TiMoN in P4/nmm, No. 129 | HISS (remark: without LO-TO splitting) | ω_max(Γ): 659 cm-1
Ti3Zn2Ga in P4/mmm | PET-OMat-S (machine-learned potential) (remark: without LO-TO splitting) | ω_max(Γ): 249 cm-1
LiTl2GaF6 in P-3m1 | DFT-r2SCAN (remark: without LO-TO splitting) | ω_max(Γ): 582 cm-1
Rb2AgTlI4 in P2/m, on the lattice of Rb2KTlI4 | SevenNet-0+D3(BJ) (machine-learned potential) (remark: without LO-TO splitting) | ω_max(Γ): 98 cm-1